First-principles data

rev-vdW-DF2//r2SCAN+rVV10 predicts that the reaction HBr(g) → Br(surface) + 1/2 H2(g) on Br-covered Al(110) at a coverage of 8.9 Br atoms/nm², starting from the clean surface (in-plane supercell area: 0.90 nm2) (remark: r2SCAN+rVV10 missed its lab check; a rebuilt layer, which a real surface needn't reach) has an average reaction energy from zero to this coverage of -1.45 eV.
r2SCAN+rVV10 gives the reaction 1/2 Br2(g) → Br(surface) on initially bare NiSi(010) surface (Pnma, shortest axis b) at an adsorbed Br coverage of 14.2 nm⁻² (in-plane supercell area: 1.13 nm2) (remark: not checked against measurements; a rebuilt layer, which a real surface needn't reach; the starting surface has a lower form) an average reaction energy from zero to this coverage of -1.43 eV and a ΔE_r averaged over the coverage interval starting at 10.6 nm⁻² and ending at this coverage of -0.79 eV.
r2SCAN+rVV10 predicts that the reaction O(surface) + 2 HBr(g) → 2 Br(surface) + H2O(g) on initially bare wurtzite ZnO(10-10) after substituting 2 Br for each of 0.7 O per nm² (in-plane supercell area: 1.34 nm2) (remark: not checked against measurements) has an average reaction energy from zero to this coverage of -2.79 eV.
rev-vdW-DF2//r2SCAN+rVV10 gives the reaction H(surface) + 1/2 I2(g) → I(surface) + 1/2 H2(g) on Si0.5Ge0.5(100)-(2×1) with one H per dimer atom, after I substitution of 4.9 H per nm² (in-plane supercell area: 1.23 nm2) (remark: r2SCAN+rVV10 missed its lab check on metals; one random arrangement of the alloy) an average reaction energy from zero to this coverage of -0.95 eV.
rev-vdW-DF2//r2SCAN+rVV10 predicts that the reaction S(g) → S(surface) on S-covered Mo(110) at a coverage of 10.7 S atoms/nm², starting from the clean surface (in-plane supercell area: 0.84 nm2) (remark: r2SCAN+rVV10 missed its lab check) has an average reaction energy from zero to this coverage of -5.57 eV.
r2SCAN+rVV10 predicts that the reaction H(surface) + HI(g) → I(surface) + H2(g) on H-terminated Si(100)-(2×1), one H per dimer atom, after substituting I for 1.7 H per nm² (in-plane supercell area: 1.18 nm2) (remark: this method missed its lab check on metals) has an average reaction energy from zero to this coverage of -0.96 eV and a ΔE_r averaged over the coverage interval starting at 0.8 nm⁻² and ending at this coverage of -0.96 eV.
rev-vdW-DF2//r2SCAN+rVV10 predicts that the reaction HCl(g) → HCl(surface, split or whole) on initially unpassivated, dimerized germanium (100) in the buckled p(2×2) structure, after taking up 0.8 HCl per nm² by adsorption (in-plane supercell area: 1.28 nm2) (remark: r2SCAN+rVV10 missed its lab check on metals) has an average reaction energy from zero to this coverage of -1.58 eV.
HSE06//r2SCAN+rVV10 gives the reaction O(surface) + F2(g) → 2 F(surface) + 1/2 O2(g) on rearranged form of amorphous SiO2 with F, after replacing 2.1 O per nm² by 2 F each (1.45 nm² cell) (remark: not checked against measurements; one patch of a glass that a learned potential made) an average reaction energy from zero to this coverage of -4.23 eV.
RPBE//r2SCAN+rVV10 gives the reaction 1/2 O2(g) → O(surface) on O adsorbed on clean TiN(100), coverage 16.8 nm⁻² (in-plane supercell area: 0.71 nm2) (remark: not checked against measurements; a rebuilt layer, which a real surface needn't reach; the slab may be too thin) an average reaction energy from zero to this coverage of -2.88 eV and a ΔE_r averaged over the coverage interval starting at 11.2 nm⁻² and ending at this coverage of -3.01 eV.
RPBE//r2SCAN+rVV10 predicts that the reaction NH2(surface) + 1/2 Cl2(g) → Cl(surface) + 1/2 N2(g) + H2(g) on AlN (0001) face bearing NH3 on one in four first-layer Al atoms and NH2 on all the others, once Cl has displaced 1.0 NH2/nm² (in-plane supercell area: 1.00 nm2) (remark: not checked against measurements; the polar slab has an unscreened field) has an average reaction energy from zero to this coverage of -1.16 eV.
r2SCAN+rVV10 predicts that the reaction O(surface) + 2 HF(g) → 2 F(surface) + H2O(g) on fluorinated rutile-type SnO2(110) bearing 4.7 terminal and 4.7 bridging F per nm², following O-to-F exchange of 0.8 O/nm² (2 F per O) (in-plane supercell area: 1.29 nm2) (remark: not checked against measurements; a rebuilt layer, which a real surface needn't reach; sensitive to the slab's thickness) has an average reaction energy from zero to this coverage of 0.16 eV.
RPBE//r2SCAN+rVV10 gives the reaction 1/2 Cl2(g) → Cl(surface) on Cl-covered Ir(111) at a coverage of 5.2 Cl atoms/nm², starting from the clean surface (in-plane supercell area: 0.76 nm2) (remark: r2SCAN+rVV10 missed its lab check) an average reaction energy from zero to this coverage of -1.14 eV and a ΔE_r averaged over the coverage interval starting at 3.9 nm⁻² and ending at this coverage of -1.04 eV.
RPBE//r2SCAN+rVV10 predicts that the reaction OH(surface) + HCl(g) → Cl(surface) + H2O(g) on Cl-substituted, OH-terminated amorphous InGaZnO4 (rearranged, 0.9 OH nm⁻² replaced) (in-plane supercell area: 1.16 nm2) (remark: not checked against measurements; one patch of a glass that a learned potential made) has an average reaction energy from zero to this coverage of -0.96 eV.
rev-vdW-DF2//r2SCAN+rVV10 predicts that the reaction HBr(g) → HBr(surface, split or whole) on HBr-covered InP(110) (4.1 HBr/nm², initially bare) (in-plane supercell area: 1.47 nm2) (remark: r2SCAN+rVV10 missed its lab check on metals) has an average reaction energy from zero to this coverage of -1.72 eV and a ΔE_r averaged over the coverage interval starting at 2.0 nm⁻² and ending at this coverage of -1.76 eV.
RPBE//r2SCAN+rVV10 predicts that the reaction HCl(g) → HCl(surface, split or whole) on Al2O3 (amorphous, initially bare) after HCl adsorption to a surface coverage of 2.7 per square nanometer (in-plane supercell area: 1.11 nm2) (remark: not checked against measurements; a rebuilt layer, which a real surface needn't reach; one patch of a glass that a learned potential made) has an average reaction energy from zero to this coverage of -1.48 eV and a ΔE_r averaged over the coverage interval starting at 0.9 nm⁻² and ending at this coverage of -1.19 eV.
r2SCAN+rVV10 predicts that the reaction HF(g) → F(surface) + 1/2 H2(g) on F-covered Cu(111) at a coverage of 13.7 F atoms/nm², starting from the clean surface (in-plane supercell area: 0.66 nm2) (remark: this method missed its lab check; a rebuilt layer, which a real surface needn't reach) has an average reaction energy from zero to this coverage of -0.16 eV.
r2SCAN+rVV10 predicts that the reaction N(surface) + 3 HCl(g) → 3 Cl(surface) + NH3(g) on rearranged form of bare β-Si3N4(0001), after replacing 0.7 N per nm² by 3 Cl each (1.50 nm² cell) (remark: not checked against measurements; a rebuilt layer, which a real surface needn't reach; its edge-sharing tetrahedra may be unusually reactive) has an average reaction energy from zero to this coverage of -6.64 eV.
RPBE//r2SCAN+rVV10 predicts that the reaction O(surface) + F2(g) → 2 F(surface) + 1/2 O2(g) on rearranged form of fluorinated β-Ga2O3(010), with terminal F and bridging F, after replacing 1.5 O per nm² by 2 F each (in-plane supercell area: 1.37 nm2) (remark: not checked against measurements) has an average reaction energy from zero to this coverage of -3.58 eV.
r2SCAN+rVV10 predicts that the reaction O(surface) + Br2(g) → 2 Br(surface) + 1/2 O2(g) on initially bare bixbyite In2O3(111), after replacing 3.4 O per nm² by 2 Br each (1.78 nm² cell) (remark: not checked against measurements; a rebuilt layer, which a real surface needn't reach) has an average reaction energy from zero to this coverage of -1.19 eV.
RPBE//r2SCAN+rVV10 gives the reaction Br(g) → Br(surface) on Br-covered Ag(100) at a coverage of 18.1 Br atoms/nm², starting from the clean surface (in-plane supercell area: 1.33 nm2) (remark: r2SCAN+rVV10 missed its lab check; a rebuilt layer, which a real surface needn't reach) an average reaction energy from zero to this coverage of -1.95 eV.
RPBE//r2SCAN+rVV10 gives the reaction O(surface) + F2(g) → 2 F(surface) + 1/2 O2(g) on rearranged form of fluorinated monoclinic HfO2(-111), with F, after replacing 3.1 O per nm² by 2 F each (1.31 nm² cell) (remark: not checked against measurements; a rebuilt layer, which a real surface needn't reach) an average reaction energy from zero to this coverage of -4.07 eV.
r2SCAN+rVV10 gives the reaction O(surface) + Cl2(g) → 2 Cl(surface) + 1/2 O2(g) on initially clean anatase TiO2(101) after substitution of 2.6 O atoms per nm², each by 2 Cl (in-plane supercell area: 1.16 nm2) (remark: not checked against measurements) an average reaction energy from zero to this coverage of -0.50 eV.
RPBE//r2SCAN+rVV10 predicts that the reaction S(surface) + 1/2 Cl2(g) → Cl(surface) + 1/2 S2(g) on monolayer MoS2 with 1.4 S per nm² replaced by Cl (in-plane supercell area: 1.40 nm2) (remark: not checked against measurements) has an average reaction energy from zero to this coverage of 1.69 eV.
RPBE//r2SCAN+rVV10 predicts that the reaction N(surface) + 1/2 O2(g) → O(surface) + 1/2 N2(g) on initially bare cubic TaN(100), after replacing 1.3 N per nm² by O (in-plane supercell area: 0.77 nm2) (remark: not checked against measurements; a rebuilt layer, which a real surface needn't reach; r2SCAN+rVV10's magnetism here may be an artefact; the starting surface has a lower form) has an average reaction energy from zero to this coverage of -3.07 eV.
RPBE//r2SCAN+rVV10 predicts that the reaction 1/2 Cl2(g) → Cl(surface) on Cl adsorbed on clean GaAs(110), coverage 13.3 nm⁻² (in-plane supercell area: 1.35 nm2) (remark: r2SCAN+rVV10 missed its lab check on metals; a rebuilt layer, which a real surface needn't reach) has an average reaction energy from zero to this coverage of -1.19 eV and a ΔE_r averaged over the coverage interval starting at 11.8 nm⁻² and ending at this coverage of -0.81 eV.
HSE06//r2SCAN+rVV10 gives the reaction OH(surface) + HF(g) → F(surface) + H2O(g) on m-ZrO2(-111) with 4.5 bridging OH nm⁻², after F substitution of 4.5 OH nm⁻² (in-plane supercell area: 1.33 nm2) (remark: not checked against measurements) an average reaction energy from zero to this coverage of -0.50 eV and a ΔE_r averaged over the coverage interval starting at 3.0 nm⁻² and ending at this coverage of -0.44 eV.
RPBE//r2SCAN+rVV10 predicts that the reaction Cl(g) → Cl(surface) on Cl-covered Pd(110) at a coverage of 1.2 Cl atoms/nm², starting from the clean surface (in-plane supercell area: 0.86 nm2) (remark: r2SCAN+rVV10 missed its lab check; its electronic state is in doubt; r2SCAN+rVV10's magnetism here may be an artefact) has an average reaction energy from zero to this coverage of -2.83 eV.
RPBE//r2SCAN+rVV10 gives the reaction S(g) → S(surface) on S-covered Ni(100) at a coverage of 4.2 S atoms/nm², starting from the clean surface (in-plane supercell area: 0.96 nm2) (remark: r2SCAN+rVV10 missed its lab check; its electronic state is in doubt) an average reaction energy from zero to this coverage of -5.31 eV.
r2SCAN+rVV10 gives the reaction H(g) → H(surface) on H-covered Rh(111) at a coverage of 12.1 H atoms/nm², starting from the clean surface (in-plane supercell area: 0.75 nm2) (remark: this method missed its lab check; its electronic state is in doubt; r2SCAN+rVV10's magnetism here may be an artefact) an average reaction energy from zero to this coverage of -2.94 eV.
HSE06//r2SCAN+rVV10 predicts that the reaction HF(g) → HF(surface, split or whole) on rearranged form of amorphous Ta2O5 with OH, after adsorbing 6.3 HF per nm² (1.27 nm² cell) (remark: not checked against measurements; a rebuilt layer, which a real surface needn't reach; one patch of a glass that a learned potential made) has an average reaction energy from zero to this coverage of -1.04 eV and a ΔE_r averaged over the coverage interval starting at 4.7 nm⁻² and ending at this coverage of -1.00 eV.
r2SCAN+rVV10 predicts that the reaction 1/2 Cl2(g) → Cl(surface) on Cl adsorbed on clean NiAl(110), coverage 4.3 nm⁻² (in-plane supercell area: 0.92 nm2) (remark: this method missed its lab check) has an average reaction energy from zero to this coverage of -2.14 eV and a ΔE_r averaged over the coverage interval starting at 1.1 nm⁻² and ending at this coverage of -2.16 eV.